{"compound": "a single Sb adatom at an A step (with a square microfacet) of Os(0001)", "method": "PBEsol", "remark": "not checked against measurements", "adsorption energy of the adatom attached to the step from the lower terrace, free-atom reference (negative = bound) [eV]": -6.029}
{"compound": "single Mo adatom at a B step (with a triangular microfacet) of fcc Co(111)", "method": "RPBE", "remark": "the same calculation in r2SCAN+rVV10 missed its lab check on metal adatoms; the adatom is metastable, as it's lower once it enters or rearranges the surface; functionals disagree on its spin", "adsorption energy of the adatom attached to the step from the lower terrace, free-atom reference (negative = bound) [eV]": -3.925}
{"compound": "single Sn adatom at an A step (with a square microfacet) of Rh(111)", "method": "RPBE", "remark": "the same calculation in r2SCAN+rVV10 missed its lab check on metal adatoms", "adsorption energy of the adatom attached to the step from the lower terrace, free-atom reference (negative = bound) [eV]": -4.933}
{"compound": "single Mn adatom at an A step (with a square microfacet) of Re(0001)", "method": "PBEsol", "remark": "the same calculation in r2SCAN+rVV10 missed its lab check on metal adatoms; functionals disagree on its spin", "adsorption energy of the adatom attached to the step from the lower terrace, free-atom reference (negative = bound) [eV]": -4.717}
{"compound": "a single Mo adatom at a B step (with a triangular microfacet) of Zr(0001)", "method": "RPBE", "remark": "the same calculation in r2SCAN+rVV10 missed its lab check on metal adatoms; the adatom is metastable, as it's lower once it enters or rearranges the surface; the program warned about an electronic state; the slab's magnetism may be an artefact", "adsorption energy of the adatom attached to the step from the lower terrace, free-atom reference (negative = bound) [eV]": -4.925}
{"compound": "Zr adatom at a close-packed Ta(110) step", "method": "r²SCAN+rVV10", "remark": "this method missed its lab check on metal adatoms; the slab's magnetism may be an artefact", "adsorption energy of the adatom attached to the step from the lower terrace, free-atom reference (negative = bound) [eV]": -6.664}
{"compound": "a single Fe adatom at a B step (with a triangular microfacet) of Au(111)", "method": "r²SCAN+rVV10", "remark": "this method missed its lab check on metal adatoms", "adsorption energy of the adatom attached to the step from the lower terrace, free-atom reference (negative = bound) [eV]": -3.995}
{"compound": "Mo adatom at a close-packed Ag(100) step", "method": "PBEsol", "remark": "the same calculation in r2SCAN+rVV10 missed its lab check on metal adatoms; the adatom is metastable, as it's lower once it enters or rearranges the surface", "adsorption energy of the adatom attached to the step from the lower terrace, free-atom reference (negative = bound) [eV]": -3.016}
{"compound": "one adsorbed titanium atom at a step with a triangular microfacet (B type) on the (111) surface of copper", "method": "r²SCAN+rVV10", "remark": "this method missed its lab check on metal adatoms", "adsorption energy of the adatom attached to the step from the lower terrace, free-atom reference (negative = bound) [eV]": -4.259}
{"compound": "Pt adatom at a close-packed Al(100) step", "method": "PBEsol", "remark": "the same calculation in r2SCAN+rVV10 missed its lab check on metal adatoms", "adsorption energy of the adatom attached to the step from the lower terrace, free-atom reference (negative = bound) [eV]": -7.911}
{"compound": "single In adatom at an A step (with a square microfacet) of Ru(0001)", "method": "PBEsol", "remark": "the same calculation in r2SCAN+rVV10 missed its lab check on metal adatoms", "adsorption energy of the adatom attached to the step from the lower terrace, free-atom reference (negative = bound) [eV]": -4.463}
{"compound": "Fe adatom at a close-packed Nb(110) step", "method": "PBEsol", "remark": "the same calculation in r2SCAN+rVV10 missed its lab check on metal adatoms; the adatom is metastable, as it's lower once it enters or rearranges the surface", "adsorption energy of the adatom attached to the step from the lower terrace, free-atom reference (negative = bound) [eV]": -5.270}